r2SCAN+rVV10 predicts that K2H2C(OH)2 (space group P-1, no. 2) has a mass density of 1.76 g/cm³, a formation energy with respect to competing phases of 68 meV/atom and an atomisation energy per atom of 3.72 eV atom⁻¹. r²SCAN predicts that NaZnP (space group P63/mmc, no. 194) has a mass density of 3.34 g/cm³, a formation energy with respect to competing phases of -106 meV/atom and an atomisation energy per atom of 2.54 eV atom⁻¹.